Computed values

At the PBEsol with a finer k-mesh on r2SCAN+rVV10 geometries level, an orthorhombic (Pca2_1) Hf<sub>0.5</sub>Zr<sub>0.5</sub>O<sub>2</sub>(001) ferroelectric capacitor with Ti-terminated TiN(111) electrodes at zero bias (8 cation planes thick, ordered alloy, rock-salt TiN strained to fit the film, abrupt single-domain model, polarization counted from cubic fluorite, with 1/6 O added for each outermost cation at its top interface, at the bottom electrode) (remark: the same calculation in r2SCAN+rVV10 missed its lab check; sensitive to spin; includes any change in the interface's bonding) shows a change in the electron barrier on polarization switching (pointing away from the electrode minus toward it) of 0.46 eV.